Computed values

crystal, system, method, remark, N-O bond length in the transition state (breaking bond) [Å], modulus of the imaginary harmonic frequency of the transition structure on a rigid slab [cm^-1], net QTAIM charge on the adsorbate in the transition state [e], zero-point energy contribution to the forward activation barrier [eV]
dissociation of adsorbed N2O into adsorbed N2 and O on O-precovered Ru(0001) (9.8 O atoms per nm²), A = 1.02 nm², rev-vdW-DF2, "the barrier may be too high, as the path starts above the reactants' lowest state", 1.48, 412, -0.68, -0.09